{"compound": "reaction N2H4* → 2 NH2* on Ru(10-15) precovered with 2.2 tmm per nm²", "system": "1.35 nm² cell, tmm: trimethylenemethane", "method": "rev-vdW-DF2", "remark": "this method missed its lab check on clean surfaces' barriers; the layer has a lower arrangement that the search missed; counts from the reactant's rearranged layer; the search may have missed a lower arrangement of the layer; any barrier to entering the layer is left out", "E_TS relative to the gas-phase reactant [eV]": -1.31}
{"compound": "TiC/ZnO/TiC stack in short circuit ((0001)-oriented wurtzite film, Ti-terminated (111) electrodes)", "system": "8 cation planes thick, rock-salt TiC strained to fit the film, single domain, planes counted from the interface that the polarization points away from", "method": "r2SCAN+rVV10", "remark": "not checked against measurements; the electrode is strained by up to 5.7%; an interface reacted", "layer-projected DOS at the Fermi energy, cation layer 7 [per eV per cation]": 0.049, "layer-projected DOS at the Fermi energy, cation layer 8 [per eV per cation]": 0.082}
{"compound": "non-crystalline In-Zn oxide of metal composition In:Zn = 1:2", "system": "Zn atom (bonded to 4 O; 3.83 Å from the defect) at interstitial H (charge -1; as H on metal; nearest metals Zn at 1.8 Å, In at 1.9 Å, In at 2.3 Å, Zn at 2.8 Å and Zn at 3.2 Å)", "method": "LAK on r2SCAN geometries", "remark": "such values missed their lab check; a learned potential made the glass; usually not the lowest form at this charge; includes a lasting rearrangement of the glass; the sign means little, as η is near 1", "⁶⁷Zn NMR quadrupolar coupling parameter C_Q [MHz]": -10.0}
{"compound": "surface reaction SiH3Cl* → SiH3* + Cl* on silicon-terminated tetragonal MoSi2(112) precovered with 4.0 N(CH3)2/nm²", "system": "1.24 nm² cell", "method": "harmonic transition-state theory on r2SCAN+rVV10//rev-vdW-DF2", "remark": "the same calculation in rev-vdW-DF2 missed its lab check on clean surfaces' barriers; an adsorbed state may be short-lived; the barrier may be too low, as DFT didn't follow the whole path", "log10 of the backward rate constant in site⁻¹ s⁻¹ at 300 °C and unit coverages": -5.6}